Calculated properties

compound	symmetry	system	method	remark	minimum Cl–Cl separation [Å]
monoclinic ClS₅Se₆Sn₄Zr₂	No. 6	small pair separation	r²SCAN+D3(BJ)	-	3.767
triclinic B₂ClF₉Ni₂	No. 1	large pair separation	DFT (r2SCAN)	not the ground state	4.704
triclinic Bi₃Cl₂Sb₉Se₁₀Te₆	No. 1	small pair separation	r²SCAN+D3(BJ)	-	3.607
monoclinic Al₄C₅ClTa₂Ti₈	No. 8	large pair separation	DFT (r2SCAN)	-	7.467